Simulation summary

Compound, System, Theory, Remark, Result
O vacancy in amorphous In–Ga–Zn–O with a cation ratio In:Ga:Zn of 2:1:2, average over samples, HSE06 (relaxed in HSE06) + transition-state theory with r²SCAN prefactors, a learned potential made the glass; not checked against measurements, "activation energy of the defect diffusion coefficient, charge +2, 100–400 °C 1.39 eV"
a-InGaZnO4 containing one V_O, "168-atom supercell, sample 4", DD-PBE0 + transition-state theory with r²SCAN prefactors, a learned potential made the glass; not checked against measurements, "activation energy of the defect diffusion coefficient, charge +2, 100–400 °C 1.51 eV; log₁₀(D₀ / cm² s⁻¹) for charge state +2, 100–400 °C -1.2"
H interstitial in 2:1:1 (In:Ga:Zn) amorphous In-Ga-Zn oxide, "171-atom supercell, sample 6", HSE06 + transition-state theory with r²SCAN prefactors, "a learned potential made the glass; the activation energy is too high, to judge by measurements", "activation energy of the defect diffusion coefficient, charge +1, 100–400 °C 1.19 eV; log₁₀(D₀ / cm² s⁻¹) for charge state +1, 100–400 °C -1.4"
hydrogen interstitial (H_i) in amorphous Ga-Zn oxide with Ga:Zn = 2:1, "168-atom supercell, sample 2", HISS + transition-state theory with r²SCAN prefactors, "a learned potential made the glass; the activation energy is too high, to judge by measurements", "activation energy of the defect diffusion coefficient, charge +1, 100–400 °C 1.07 eV; log₁₀(D₀ / cm² s⁻¹) for charge state +1, 100–400 °C -2.2"
hydrogen interstitial (H_i) in amorphous Ga-Zn oxide with Ga:Zn = 1:5, average over samples, HISS + transition-state theory with r²SCAN prefactors, "a learned potential made the glass; the activation energy is too high, to judge by measurements", "activation energy of the defect diffusion coefficient, charge +1, 100–400 °C 1.34 eV"
O vacancy in amorphous In–Ga–Zn–O with a cation ratio In:Ga:Zn of 3:1:2, "168-atom supercell, sample 5", HSE06 (relaxed in HSE06) + transition-state theory with r²SCAN prefactors, a learned potential made the glass; not checked against measurements; the highest saddle's energy is only estimated, "activation energy of the defect diffusion coefficient, charge +2, 100–400 °C 1.18 eV; log₁₀(D₀ / cm² s⁻¹) for charge state +2, 100–400 °C -0.6"
an O vacancy in amorphous In-Ga oxide (In:Ga = 1:1), 180-atom sample no. 7, HISS + transition-state theory with r²SCAN prefactors, a learned potential made the glass; not checked against measurements; corrected for the glass's own relaxation, "activation energy of the defect diffusion coefficient, charge +2, 100–400 °C 1.51 eV; log₁₀(D₀ / cm² s⁻¹) for charge state +2, 100–400 °C -3.0"
"V_O defect in amorphous In-Zn oxide, In/Zn = 1/1", "162-atom supercell, sample 4", HSE06 + transition-state theory with r²SCAN prefactors, a learned potential made the glass; not checked against measurements; the highest saddle's energy is only estimated, "activation energy of the defect diffusion coefficient, charge +2, 100–400 °C 1.42 eV; log₁₀(D₀ / cm² s⁻¹) for charge state +2, 100–400 °C -1.6"
hydrogen interstitial (H_i) in amorphous In-Zn oxide with In:Zn = 1:2, "156-atom supercell, sample 2", HSE06 + transition-state theory with r²SCAN prefactors, "a learned potential made the glass; the activation energy is too high, to judge by measurements; corrected for the glass's own relaxation", "activation energy of the defect diffusion coefficient, charge +1, 100–400 °C 1.33 eV; log₁₀(D₀ / cm² s⁻¹) for charge state +1, 100–400 °C -1.4"
H interstitial in 1:2:1 (In:Ga:Zn) amorphous In-Ga-Zn oxide, "171-atom supercell, sample 6", r²SCAN + transition-state theory, "a learned potential made the glass; the activation energy is too high, to judge by measurements", "activation energy of the defect diffusion coefficient, charge +1, 100–400 °C 1.20 eV; log₁₀(D₀ / cm² s⁻¹) for charge state +1, 100–400 °C -1.7"
an O vacancy in amorphous In2O3, 180-atom sample no. 2, DD-PBE0 + transition-state theory with r²SCAN prefactors, a learned potential made the glass; not checked against measurements; corrected for the glass's own relaxation, "activation energy of the defect diffusion coefficient, charge +2, 100–400 °C 0.94 eV; log₁₀(D₀ / cm² s⁻¹) for charge state +2, 100–400 °C -1.8"
hydrogen interstitial (H_i) in amorphous In-Zn oxide with In:Zn = 2:1, "168-atom supercell, sample 4", HSE06 + transition-state theory with r²SCAN prefactors, "a learned potential made the glass; the activation energy is too high, to judge by measurements", "activation energy of the defect diffusion coefficient, charge +1, 100–400 °C 1.34 eV; log₁₀(D₀ / cm² s⁻¹) for charge state +1, 100–400 °C -1.5"
H interstitial in 1:1:2 (In:Ga:Zn) amorphous In-Ga-Zn oxide, "162-atom supercell, sample 3", HISS + transition-state theory with r²SCAN prefactors, "a learned potential made the glass; the activation energy is too high, to judge by measurements; the highest saddle's energy is only estimated", "activation energy of the defect diffusion coefficient, charge +1, 100–400 °C 1.12 eV; log₁₀(D₀ / cm² s⁻¹) for charge state +1, 100–400 °C -1.6"
O vacancy in amorphous In–Ga–Zn–O with a cation ratio In:Ga:Zn of 2:1:3, average over samples, HSE06 (relaxed in HSE06) + transition-state theory with r²SCAN prefactors, a learned potential made the glass; not checked against measurements, "activation energy of the defect diffusion coefficient, charge +2, 100–400 °C 1.39 eV"
H at an interstitial site in a-Ga2O3, "180-atom supercell, sample 7", HISS + transition-state theory with r²SCAN prefactors, "a learned potential made the glass; the activation energy is too high, to judge by measurements", "activation energy of the defect diffusion coefficient, charge +1, 100–400 °C 1.40 eV; log₁₀(D₀ / cm² s⁻¹) for charge state +1, 100–400 °C -1.2"
"V_O defect in amorphous In-Ga oxide, In/Ga = 1/5", average over samples, HSE06 (relaxed in HSE06) + transition-state theory with r²SCAN prefactors, a learned potential made the glass; not checked against measurements, "activation energy of the defect diffusion coefficient, charge +2, 100–400 °C 1.54 eV"
an O vacancy in amorphous Ga-Zn oxide (Ga:Zn = 1:2), 156-atom sample no. 4, r²SCAN + transition-state theory, a learned potential made the glass; not checked against measurements, "activation energy of the defect diffusion coefficient, charge +2, 100–400 °C 1.93 eV; log₁₀(D₀ / cm² s⁻¹) for charge state +2, 100–400 °C 0.8"
an O vacancy in amorphous In-Ga-Zn oxide (In:Ga:Zn = 5:1:6), 162-atom sample no. 4, r²SCAN + transition-state theory, a learned potential made the glass; not checked against measurements, "activation energy of the defect diffusion coefficient, charge +2, 100–400 °C 1.34 eV; log₁₀(D₀ / cm² s⁻¹) for charge state +2, 100–400 °C -0.9"
interstitial H in amorphous Ga-Zn oxide (Ga:Zn = 5:1), 174-atom sample no. 6, HSE06 (relaxed in HSE06) + transition-state theory with r²SCAN prefactors, "a learned potential made the glass; the activation energy is too high, to judge by measurements", "activation energy of the defect diffusion coefficient, charge +1, 100–400 °C 1.87 eV; log₁₀(D₀ / cm² s⁻¹) for charge state +1, 100–400 °C -0.1"
hydrogen interstitial (H_i) in amorphous Ga-Zn oxide with Ga:Zn = 1:1, "162-atom supercell, sample 2", HISS + transition-state theory with r²SCAN prefactors, "a learned potential made the glass; the activation energy is too high, to judge by measurements", "activation energy of the defect diffusion coefficient, charge +1, 100–400 °C 1.18 eV; log₁₀(D₀ / cm² s⁻¹) for charge state +1, 100–400 °C -1.3"
hydrogen interstitial (H_i) in amorphous In-Ga oxide with In:Ga = 3:1, "180-atom supercell, sample 4", r²SCAN + transition-state theory, "a learned potential made the glass; the activation energy is too high, to judge by measurements", "activation energy of the defect diffusion coefficient, charge +1, 100–400 °C 1.00 eV; log₁₀(D₀ / cm² s⁻¹) for charge state +1, 100–400 °C -2.0"
hydrogen interstitial (H_i) in amorphous In-Ga oxide with In:Ga = 2:1, "180-atom supercell, sample 3", HISS + transition-state theory with r²SCAN prefactors, "a learned potential made the glass; the activation energy is too high, to judge by measurements", "activation energy of the defect diffusion coefficient, charge +1, 100–400 °C 1.55 eV; log₁₀(D₀ / cm² s⁻¹) for charge state +1, 100–400 °C -0.8"
O vacancy in amorphous In–Ga–Zn–O with a cation ratio In:Ga:Zn of 10:1:1, "177-atom supercell, sample 7", HSE06 (relaxed in HSE06) + transition-state theory with r²SCAN prefactors, a learned potential made the glass; not checked against measurements; the highest saddle's energy is only estimated; corrected for the glass's own relaxation, "activation energy of the defect diffusion coefficient, charge +2, 100–400 °C 1.10 eV; log₁₀(D₀ / cm² s⁻¹) for charge state +2, 100–400 °C -2.4"
O vacancy in amorphous In–Ga–Zn–O with a cation ratio In:Ga:Zn of 1:3:6, "154-atom supercell, sample 3", HSE06 + transition-state theory with r²SCAN prefactors, a learned potential made the glass; not checked against measurements, "activation energy of the defect diffusion coefficient, charge +2, 100–400 °C 1.52 eV; log₁₀(D₀ / cm² s⁻¹) for charge state +2, 100–400 °C -1.0"
O vacancy in amorphous In–Ga–Zn–O with a cation ratio In:Ga:Zn of 2:3:1, "174-atom supercell, sample 5", HSE06 + transition-state theory with r²SCAN prefactors, a learned potential made the glass; not checked against measurements, "activation energy of the defect diffusion coefficient, charge +2, 100–400 °C 1.39 eV; log₁₀(D₀ / cm² s⁻¹) for charge state +2, 100–400 °C -2.1"
an O vacancy in amorphous In-Zn oxide (In:Zn = 1:5), mean over samples, HSE06 + transition-state theory with r²SCAN prefactors, a learned potential made the glass; not checked against measurements, "activation energy of the defect diffusion coefficient, charge +2, 100–400 °C 1.28 eV"
O vacancy in amorphous In–Ga–Zn–O with a cation ratio In:Ga:Zn of 1:1:4, "156-atom supercell, sample 1", HSE06 (relaxed in HSE06) + transition-state theory with r²SCAN prefactors, a learned potential made the glass; not checked against measurements; the highest saddle's energy is only estimated, "activation energy of the defect diffusion coefficient, charge +2, 100–400 °C 1.67 eV; log₁₀(D₀ / cm² s⁻¹) for charge state +2, 100–400 °C -1.6"
O vacancy in amorphous In–Ga–Zn–O with a cation ratio In:Ga:Zn of 1:4:1, "174-atom supercell, sample 8", DD-PBE0 + transition-state theory with r²SCAN prefactors, a learned potential made the glass; not checked against measurements, "activation energy of the defect diffusion coefficient, charge +2, 100–400 °C 1.38 eV; log₁₀(D₀ / cm² s⁻¹) for charge state +2, 100–400 °C -1.1"
O vacancy in amorphous In–Ga–Zn–O with a cation ratio In:Ga:Zn of 4:1:1, "174-atom supercell, sample 7", DD-PBE0 + transition-state theory with r²SCAN prefactors, a learned potential made the glass; not checked against measurements, "activation energy of the defect diffusion coefficient, charge +2, 100–400 °C 1.41 eV; log₁₀(D₀ / cm² s⁻¹) for charge state +2, 100–400 °C -2.2"
H interstitial in 3:1:1 (In:Ga:Zn) amorphous In-Ga-Zn oxide, "168-atom supercell, sample 3", HSE06 (relaxed in HSE06) + transition-state theory with r²SCAN prefactors, "a learned potential made the glass; the activation energy is too high, to judge by measurements; corrected for the glass's own relaxation", "activation energy of the defect diffusion coefficient, charge +1, 100–400 °C 1.19 eV; log₁₀(D₀ / cm² s⁻¹) for charge state +1, 100–400 °C -1.2"